compound, symmetry, case, functional, remark, result
Hf2RuTa2, "I4/mmm, #139", -, r2SCAN-L, -, N(E) within ~0.2 eV of EF 1.130 states/eV per atom
Zr2RuHg, P4/mmm, -, PBEsol+SOC, -, N(E) within ~0.2 eV of EF 0.714 states/eV per atom
Ag2Ga2S3Se, "R3m, #160", -, optB88-vdW, -, N(E) within ~0.2 eV of EF 0.402 states/eV per atom
N3Ti2Zr4, "Cm, #8", at the lattice parameters of Ti2Nb4N3, HSE06, -, N(E) within ~0.2 eV of EF 0.484 states/eV per atom
CCa2CdIr, "P4/mmm, #123", at the lattice parameters of Ca2IrAgC, PBEsol, -, N(E) within ~0.2 eV of EF 0.434 states/eV per atom
HfN2Sc2, "Immm, #71", -, OFR2, -, N(E) within ~0.2 eV of EF 0.485 states/eV per atom
AgAuCaSr, "F-43m, #216", -, r²SCAN, -, N(E) within ~0.2 eV of EF 0.700 states/eV per atom; avg. Fermi velocity vF 6.240 10⁵ m/s; direction-averaged Drude plasma frequency 5.770 eV; (ρλ)_avg over directions 10.67 10⁻¹⁶ Ω m²
SbScSr, "I4/mmm, #139", -, LDA, -, N(E) within ~0.2 eV of EF 1.319 states/eV per atom
Al4PtRh3, "P4/mmm, #123", -, PBEsol, -, N(E) within ~0.2 eV of EF 0.425 states/eV per atom
C2GeSi5, P3m1, -, r2SCAN-L, -, N(E) within ~0.2 eV of EF 0.118 states/eV per atom
CaCu2Pb2Sc, "P-3m1, #164", -, LDA, -, N(E) within ~0.2 eV of EF 0.467 states/eV per atom
AuCaGaIn, "C2/m, #12", -, HSE12, -, N(E) within ~0.2 eV of EF 0.228 states/eV per atom
AgAuCu2, "P2/m, #10", at the lattice parameters of Pd2AgAu, HSE06, -, N(E) within ~0.2 eV of EF 0.241 states/eV per atom; avg. Fermi velocity vF 11.87 10⁵ m/s
GeSi3TaW, "P4mm, #99", -, HSE06, -, N(E) within ~0.2 eV of EF 0.182 states/eV per atom
In4NP2Sb, P-4m2, -, PBEsol, -, N(E) within ~0.2 eV of EF 0.124 states/eV per atom; Hill-averaged shear modulus GH 25.56 GPa; Hill Young's modulus EH 68.20 GPa; second-order elastic constant C11 108.5 GPa; second-order elastic constant C12 47.63 GPa; second-order elastic constant C13 56.67 GPa
AuCuSi2Sr, "I-4m2, #119", +1.6% [001] uniaxial strain, LDA, -, N(E) within ~0.2 eV of EF 0.313 states/eV per atom
Cd2Cu, "I4/mmm, #139", -, PBEsol, -, N(E) within ~0.2 eV of EF 0.229 states/eV per atom; avg. Fermi velocity vF 13.98 10⁵ m/s; direction-averaged Drude plasma frequency 8.763 eV; intraband plasma frequency ωp (E ∥ ab) 8.662 eV; c-axis unscreened plasma energy 8.960 eV; (ρλ)_avg over directions 9.683 10⁻¹⁶ Ω m²
nickel diselenide, "P-3m1, #164", +2.4% biaxial (0001) strain at constant perpendicular cell length, mBEEF, -, N(E) within ~0.2 eV of EF 0.453 states/eV per atom; avg. Fermi velocity vF 4.474 10⁵ m/s
Hf3PdRu2, "P4/mmm, #123", -, HSE06, -, N(E) within ~0.2 eV of EF 0.506 states/eV per atom
BaCuGaGe2, I-4m2, -, rev-vdW-DF2, -, N(E) within ~0.2 eV of EF 0.290 states/eV per atom
Ag2Ga2MgSr, "P-3m1, #164", -, r2SCAN+SOC, -, N(E) within ~0.2 eV of EF 0.376 states/eV per atom
B2 NiMn, Pm-3m, "+4.5% uniaxial strain along [001], other dimensions held", LAK, -, N(E) within ~0.2 eV of EF 0.378 states/eV per atom; avg. Fermi velocity vF 5.077 10⁵ m/s; spin polarization ratio near the Fermi energy -18.12 %; maximum atom-resolved spin moment 3.967 μB; energy difference ΔE with respect to the unstrained lattice 15.70 meV/atom; uniaxial stress (tension positive) 8.031 GPa
Al2Ti, "Pmmn, #59", -, r²SCAN, -, N(E) within ~0.2 eV of EF 0.629 states/eV per atom; direction-averaged Drude plasma frequency 5.605 eV; (ρλ)_avg over directions 9.754 10⁻¹⁶ Ω m²
AlCr3, "Fm-3m, #225", -, HSE06, doubtful, N(E) within ~0.2 eV of EF 0.071 states/eV per atom; spin polarization ratio near the Fermi energy -15.13 %; maximum atom-resolved spin moment 3.329 μB